Simulation summary

When a 4-layer stack of H-MoTe2 in AbA CaC AbA BcB stacking (atomic planes listed from the bottom, A/B/C for anions and a/b/c for cations) is calculated with r²SCAN+rVV10, the spacing between the facing atomic planes of layers 1 and 2 (from the bottom) is 3.571 Å, the spacing between the facing atomic planes of layers 2 and 3 (from the bottom) is 3.564 Å and the spacing between the facing atomic planes of layers 3 and 4 (from the bottom) is 3.567 Å. We ran r²SCAN ΔSCF on r²SCAN+rVV10 geometries on a C atom (bonded to H and 2 C) of intact adsorbed hexafluoroacetylacetone (enol) on surface-hydroxylated m-ZrO2(-111) (4.5 OH_br/nm²) (0.75 nm⁻² coverage) (remark: its lab check passed, but had no case like this; at best metastable, as a reacted form is lower; a bond of the surface opens) and found that its core-level C 1s binding energy (from the vacuum level of the adsorbate-free surface, calibrated to one measured line) is 289.63 eV. When orthorhombic BaIn2Rh (Cmcm, no. 63) (structure optimized with r2SCAN, axes chosen so that b > c > a) is calculated with HSE06 + Boltzmann transport with a constant mean free path (remark: not checked against measurements), the transverse orbital magnetoresistance Δρ/ρ (averaged over three axes, with field times mean free path at 100 T nm) is 2.6 %, the transverse orbital magnetoresistance Δρ/ρ (averaged over three axes, with field times mean free path at 1000 T nm) is 56 %, the longitudinal orbital magnetoresistance Δρ/ρ (averaged over three axes, with field times mean free path at 100 T nm) is 1.0 % and the longitudinal orbital magnetoresistance Δρ/ρ (averaged over three axes, with field times mean free path at 1000 T nm) is 15 %. We ran r²SCAN+rVV10 on free-standing GeO2 in the rutile structure (P42/mnm, (101) slab, thickness = 6 cation layers) (biaxial strain ε = -2%, bare surfaces) (remark: not checked against measurements) and found that its spacing between cation layers 1 and 2 (counted from the surface, mean of both faces) is 2.393 Å, its spacing between cation layers 2 and 3 (counted from the surface, mean of both faces) is 2.455 Å and its spacing between cation layers 3 and 4 (counted from the surface, mean of both faces) is 2.432 Å. We ran r²SCAN with HSE06 band edges on a substitutional selenium impurity at the silicon site in C40 MoSi2 (remark: this method missed its lab check) and found that its lowest stable charge is 0.00 e. When a pair made of a nitrogen vacancy defect and a substitutional phosphorus impurity at the silicon site in β-N4Si3 (charge +1, spin 1/2, on the N site with 3 Si at a mean 1.74 Å, about C1 symmetry, nucleus: P with 3 N at 1.68 Å, part of the defect and with the most spin) is calculated with PBEsol on HSE06 geometries (remark: this charge is never the stable one; the isotropic part lacks core polarization; in a test radical the isotropic part was over 25% off the all-electron value), the isotropic ³¹P hyperfine coupling a is 1516 MHz and the axial ³¹P hyperfine coupling b (A∥ = a + 2b) is 96.3 MHz. When isolated Ta atom on substrate-free single-layer h-BN with a 21.8° misorientation tilt boundary of pentagons and heptagons having homonuclear N-N bonds (relaxed adsorption geometry, approach from above, periodic sheet of 96 atoms) is calculated with HSE06+rVV10 on r²SCAN+rVV10 geometries (remark: the cell has a second, opposite boundary), the highest filled level relative to the vacuum (on the atom's side) is -4.24 eV and the lowest empty level relative to the vacuum (on the atom's side) is -2.33 eV. When gaseous ICl2⁺ (cation of: iodine dichloride) is calculated with ωB97M-V//ωB97X-D3(BJ), the ground-state spin multiplicity is 1. When W(CH)(a) → W(a) + CH(a) on the (110) face of tungsten is calculated with harmonic transition-state theory on rev-vdW-DF2 (remark: this method missed its lab check on barriers), the log10 of the forward rate constant in s⁻¹ (200 °C) is 11.1, the log10 of the forward rate constant in s⁻¹ (300 °C) is 11.4, the log10 of the forward rate constant in s⁻¹ (400 °C) is 11.5 and the log10 of the backward rate constant in s⁻¹ (300 °C, per site at unit coverages) is 8.4. We ran r²SCAN+rVV10//PBE0-D3(BJ) on the gas-phase reaction Mo((CH3)3CN)2(N(CH3)2)2 → Mo((CH3)3CN)2(CH3NCH2) + HN(CH3)2 (remark: not checked against measurements) and found that its reaction enthalpy at 298 K is 222.1 kJ/mol. When Mg on Zn's site next to W on In's site in InGaZnO4 (P2/m) (Ga and Zn ordered in rows, charge +3, on the In site with 6 O at 2.15 to 2.21 Å, atom: W with 6 O at 1.87 to 2.05 Å, part of the defect) is calculated with r2SCAN, the Bader charge of W (ground state) is 3.07 e. When the reaction Al(CH3CH(CH2)CH3)(hfac)* → Al(CH3CH(CH2)CH3)* + hfac* on Al-terminated θ-CuAl2(001) (hfac: hexafluoroacetylacetonate) is calculated with rev-vdW-DF2 (remark: the barrier may be too low, as DFT didn't follow the whole path), the Al-O distance in the transition state (breaking bond) is 2.55 Å, the magnitude of the transition state's imaginary frequency (rigid slab) is 57 cm-1, the net Bader charge on the adsorbate in the transition state is -1.81 e and the zero-point correction to the forward barrier is -0.04 eV. When AlHCl adsorbed on Al-terminated Al3Ta(110) is calculated with RPBE//rev-vdW-DF2 (remark: the same calculation in rev-vdW-DF2 missed its lab check), the formation energy (against Al(s) and HCl(g)) is -1.31 eV. We ran transition-state theory on optB88-vdW//r²SCAN+rVV10 on the reaction Ru(dmbd)(CO)3 → Ru(dmbd)(CO)2* + CO* (Ru(dmbd)(CO)3 = tricarbonyl(2,3-dimethylbutadiene)ruthenium) at a full inhibitor layer of acetic acid (bound by AcOH → C2H3O2* + ½ H2; 7.6 per nm²), less one molecule per cell, on clean Ru(0001) surface (1.57 nm² supercell, gas pressure 10 Pa) (remark: not checked against measurements; a higher saddle may lie on the way; a spectator ligand has slipped on or left its metal; from a constrained structure, not a true saddle; the inhibitors move aside, over an unknown barrier; the product can fall back, so it assumes a further step that takes 1 s; with estimated vibrations) and found that its log10 of the net rate per site in s⁻¹, ignoring competing reactions (150 °C) is -30.0, its log10 of the net rate per site in s⁻¹, ignoring competing reactions (250 °C) is -27.3 and its log10 of the net rate per site in s⁻¹, ignoring competing reactions (350 °C) is -25.5. We ran r²SCAN on r²SCAN+rVV10 geometries on a C atom (bonded to O and Co, and to 2 Ru and Al of the surface; one of 2 alike) of intact adsorbed Co(CO)3(NO) on clean RuAl(110) (1.00 nm⁻² coverage) (remark: at best metastable, as a reacted form is lower) and found that its Bader charge of C (ground state) is 0.34 e, its Bader charge of C (with the core hole, counting its charge) is -0.31 e, its adsorbate's gain of Bader electrons with the core hole (which overstates the charge transfer) is 1.05 and its range of the initial-state C 1s shifts over the like atoms (highest less lowest) is 0.10 eV. We ran DD-r²SCAN on Ga on N's site in wurtzite GaN (P63mc) (net spin 2 μB at charge +2 and 3 μB at charge +1) (remark: such values missed their lab check) and found that its relaxation energy (charge +2, from the geometry of charge +1) is 0.61 eV, its Huang Rhys factor (charge +2, from the geometry of charge +1) is 22, its effective phonon energy (charge +2, along the +2/+1 configuration coordinate) is 22 meV, its relaxation energy (charge +1, from the geometry of charge +2) is 0.82 eV, its Huang Rhys factor (charge +1, from the geometry of charge +2) is 24 and its effective phonon energy (charge +1, along the +2/+1 configuration coordinate) is 30 meV.